First-principles data

| Crystal | Space group | System | Functional | Remark | Top optical phonon [cm⁻¹] |
|---|---|---|---|---|---|
| CuPS3 | P42/mnm | 2 GPa | DFT (r2SCAN) | without LO-TO splitting | 580 |
| Ti3Rh2NiGaAl2 | Amm2 | - | SevenNet-0 (machine-learned potential) | without LO-TO splitting | 273 |
| Zr2RuGe | P21/m | - | hybrid DFT (HSE06) | without LO-TO splitting | 241 |
| V6CoPd | Pm-3 | - | SevenNet-0 (machine-learned potential) | without LO-TO splitting | 235 |
| Ni3PdCd8 | Pm-3m | on the lattice of Ni3PdIn8 | DFT (PBEsol) | without LO-TO splitting | 182 |
| FeB (iron monoboride) | P-6m2 | +2.25% (11-20) biaxial strain, out-of-plane dimension fixed | hybrid DFT (HSE06) | without LO-TO splitting | 589 |
| Sn2STe | Pmn21 | on the lattice of Ge2STe | r2SCAN+rVV10 | without LO-TO splitting | 263 |
| Sr2MnO2F2 | I4/mmm | - | MACE-MPA-0 (machine-learned potential) | not the ground state; doubtful: it relaxed to a cell whose proportions differ from the given one's by over 8%; without LO-TO splitting | 461 |
| Ga4B2As3Sb3 | P3m1 | +1.5% (0001) biaxial strain, out-of-plane dimension fixed | MACE-MPA-0 (machine-learned potential) | without LO-TO splitting | 438 |
| ordered Hg0.25Zn0.75Se | P-43m | - | DFT (r2SCAN) | without LO-TO splitting | 206 |
| ordered Hg0.75Zn0.25S0.5Se0.5 | Cmm2 | - | Stillinger-Weber (force field) | without LO-TO splitting | 400 |
| BaLaNi2Bi2 | P-3m1 | - | hybrid DFT (HSE06) | without LO-TO splitting | 173 |
| CsGeSbI6 | P312 | - | DFT (r2SCAN) | without LO-TO splitting | 161 |
| antiperovskite Ti3AlC | - | - | PET-MAD-S 1.6 (machine-learned potential) | without LO-TO splitting | 670 |
| ZnNbF6 | P312 | +2.4% (0001) biaxial strain, out-of-plane dimension fixed | DFT (r2SCAN) | without LO-TO splitting | 607 |
| YPdAuAg | I-4m2 | - | DFT (PBEsol) | without LO-TO splitting | 187 |